| Compound | Space group | Functional | Result |
|---|---|---|---|
| AgAl5Se8 | P-42m, tetragonal | r2SCAN + spin-orbit coupling | intrinsic a-axis thermopower at 900 K -305 uV/K; intrinsic c-axis thermopower at 900 K -1157 uV/K |
| BaCa2As2 | P-3m1, trigonal | r2SCAN+rVV10 | mean vibrational wavenumber of the Ba sublattice 78 1/cm; mean vibrational wavenumber of the Ca sublattice 176 1/cm; mean vibrational wavenumber of the As sublattice 126 1/cm |